Computed values

## amorphous Al<sub>2</sub>O<sub>3</sub> surface with an OH density of 7.2 nm⁻², dicarbonyl(methylcyclopentadienyl)(nitrosyl)molybdenum adsorbed on a full inhibitor layer of acetylacetone (enol) (bound by Hacac + OH* → C5H7O2* + H2O; 3.6 per nm²), less one molecule per cell,, 1.11 nm² periodic slab model
r2SCAN+rVV10 results
remark: one patch of a glass that a learned potential made; the slab has a lower form
minimum distance between hydrogen atoms of the molecule and hydrogen atoms of the inhibitors: 2.18 angstrom
height of the precursor Mo atom above the topmost heavy atom of the undisturbed layer: 1.8 angstrom
net Bader charge of the adsorbed molecule: -0.01 e

## clean molybdenum (110) surface, bis(tert-butylimido)bis(dimethylamido)molybdenum adsorbed on a full inhibitor layer of butanethiol (bound by BuSH → C4H9S* + ½ H2; 5.9 per nm²), less one molecule per cell,, 1.54 nm² periodic slab model
r2SCAN+rVV10 results
remark: its electronic state is in doubt
minimum distance between hydrogen atoms of the molecule and hydrogen atoms of the inhibitors: 2.20 angstrom
height of the precursor Mo atom above the topmost heavy atom of the undisturbed layer: 3.9 angstrom
net Bader charge of the adsorbed molecule: 0.02 e

## clean ruthenium (0001) surface, (1,3-cyclohexadiene)(p-cymene)ruthenium adsorbed on a full inhibitor layer of acetic acid (bound by AcOH → C2H3O2* + ½ H2; 7.6 per nm²), less one molecule per cell,, 1.57 nm² periodic slab model
r2SCAN+rVV10 results
minimum distance between hydrogen atoms of the molecule and hydrogen atoms of the inhibitors: 2.31 angstrom
height of the precursor Ru atom above the topmost heavy atom of the undisturbed layer: 4.9 angstrom
net Bader charge of the adsorbed molecule: 0.01 e

## bare Cu(111), bis(cyclopentadienyl)ruthenium adsorbed on a full inhibitor layer of butanethiol (bound by BuSH → C4H9S* + ½ H2; 6.1 per nm²), 1.48 nm² cell
r2SCAN+rVV10 results
minimum distance between hydrogen atoms of the molecule and hydrogen atoms of the inhibitors: 2.20 angstrom
height of the precursor Ru atom above the topmost heavy atom of the undisturbed layer: 4.0 angstrom
net Bader charge of the adsorbed molecule: 0.00 e

## bare W(110), tetrakis(tert-butoxo)hafnium adsorbed on a full inhibitor layer of 3-hexyne (bound by hexyne → C6H9* + ½ H2; 3.4 per nm²), 1.48 nm² cell
r2SCAN+rVV10 results
minimum distance between hydrogen atoms of the molecule and hydrogen atoms of the inhibitors: 2.08 angstrom
height of the precursor Hf atom above the topmost heavy atom of the undisturbed layer: 3.8 angstrom
net Bader charge of the adsorbed molecule: 0.01 e